## wurtzite AlN, complex of a beryllium-on-aluminum substitution and a zinc-on-aluminum substitution, charge -1, spin 1/2, about Cs symmetry, nucleus: N with 3 Al at 1.85 to 1.88 Å and 1 Zn at 1.98 Å, 3.36 Å from the atom with the most spin, mean of 2 alike
PBEsol on HSE06 geometries results
isotropic ¹⁴N hyperfine coupling a: 1.22 MHz
axial ¹⁴N hyperfine coupling b (A∥ = a + 2b): 2.30 MHz
quadrupole coupling eQVzz/h of ¹⁴N: 0.87 MHz
net spin on the atom (in its Voronoi cell): 0.044 electrons

## wurtzite GaN (P63mc), Ru on Ga's site, charge -1, spin 2, about Cs symmetry, nucleus: N with 3 Ga at 1.89 to 1.91 Å and 1 Ru at 2.16 Å, 2.16 Å from the atom with the most spin
PBEsol on HSE06 geometries results
remark: the ground state is unsure
isotropic ¹⁴N hyperfine coupling a: 4.58 MHz
axial ¹⁴N hyperfine coupling b (A∥ = a + 2b): 0.93 MHz
quadrupole coupling eQVzz/h of ¹⁴N: -0.68 MHz
net spin on the atom (in its Voronoi cell): 0.184 electrons